Calculated properties

formula  system  functional  remark  mean energy of the second-lowest majority-spin Nb d level in the conduction band (above the valence band edge) [eV]  bottom of the second-lowest majority-spin Nb d level in the conduction band (above the valence band edge) [eV]  top of the second-lowest majority-spin Nb d level in the conduction band (above the valence band edge) [eV]  filling of the second-lowest majority-spin Nb d level in the conduction band [%]  share on Nb of the second-lowest majority-spin Nb d level in the conduction band [%]
R3m InGaZnO$_{4}$ with Nb substituted for 6.25% of the In atoms (7.7×10²⁰ cm⁻³)  Ga and Zn in different layers, q = 0 dopant with periodic images, r2SCAN lattice of the undoped host, site point group 3m, no SOC  r2SCAN  not checked against measurements; another form is close in energy, and other methods may prefer it; its carriers are neither clearly free nor bound  3.22  3.20  3.34  0.0  71